Compound	Space group	System	Method	Remark	Result
anatase titanium(IV) oxide	-	Ag in an interstitial position (Ag_i), in the lowest form on its migration path	DFT-HSE06	not checked against measurements	lowest principal value of the defect elastic dipole, q = +1, Fermi energy at the valence-band maximum (expansion positive) 10.3 eV; middle eigenvalue of the elastic dipole tensor, charge state +1, EF at the valence band maximum (positive for lattice expansion) 14.4 eV; largest elastic dipole eigenvalue at charge +1, Fermi energy at the valence-band maximum (positive if the lattice expands) 14.4 eV
Ti2AlN	P63/mmc	Cl trapped at a vacancy of Ti, Cl next to 3 Ti, one Al atom moved from its own site to a site of Ti, including the vacancy's formation, Cl taken from HCl with release of H2, removed Ti referred to the pure element	RPBE on rescaled r2SCAN geometries	not checked against measurements	dissolution energy neglecting zero-point vibrations 4.10 eV; heat of solution with the ZPE correction calculated in r2SCAN 4.10 eV